Simulation summary

formula; symmetry; system; theory; remark; result
PtAl2; Fm-3m; fluorite-type structure, under a constant hydrostatic pressure of 4 GPa, in tension along [111], other stresses relaxed, stress and strain counted from the hydrostatic state; r2SCAN meta-GGA; -; "strain perpendicular to both the pulling direction and [1-10] at 1% axial extension -0.4 %; strain perpendicular to both the pulling direction and [1-10] at 2.5% axial extension -0.9 %; strain perpendicular to both the pulling direction and [1-10] at 5% axial extension -1.8 %; strain perpendicular to both the pulling direction and [1-10] at 7.5% axial extension -2.7 %; strain perpendicular to both the pulling direction and [1-10] at 10% axial extension -3.6 %; strain perpendicular to both the pulling direction and [1-10] at 12.5% axial extension -4.5 %"
Cu; Fm-3m; ordered alloy with Zr on 1 of 16 Cu sites, neutral Cu15Zr cell of symmetry Fmmm, in tension along [110], other stresses relaxed; r2SCAN meta-GGA; -; "strain perpendicular to both the pulling direction and [001] at 7.5% axial extension 2.5 %; strain perpendicular to both the pulling direction and [001] at 10% axial extension 5.6 %"
cubic NbN; Fm-3m, No. 225; under a constant hydrostatic pressure of 8 GPa, in tension along [111], other stresses relaxed, stress and strain counted from the hydrostatic state; r2SCAN meta-GGA; in r2SCAN the structure is unstable, or nearly so, even before it's strained; "strain perpendicular to both the pulling direction and [1-10] at 25% axial extension -7.5 %; strain perpendicular to both the pulling direction and [1-10] at 27.5% axial extension -7.8 %; strain perpendicular to both the pulling direction and [1-10] at 30% axial extension -8.2 %; strain perpendicular to both the pulling direction and [1-10] at 32.5% axial extension -8.5 %; strain perpendicular to both the pulling direction and [1-10] at 35% axial extension -8.7 %; strain perpendicular to both the pulling direction and [1-10] at 37.5% axial extension -8.8 %"
VN; Fm-3m; in tension along [111], other stresses relaxed; r2SCAN meta-GGA; in r2SCAN the structure is unstable, or nearly so, even before it's strained; "ε_trans along [1-10] at ε_axial = +30% -7.4 %; ε_trans along [1-10] at ε_axial = +32.5% -7.8 %; ε_trans along [1-10] at ε_axial = +35% -8.0 %; ε_trans along [1-10] at ε_axial = +37.5% -8.2 %; ε_trans along [1-10] at ε_axial = +40% -8.4 %; ε_trans along [1-10] at ε_axial = +42.5% -8.6 %"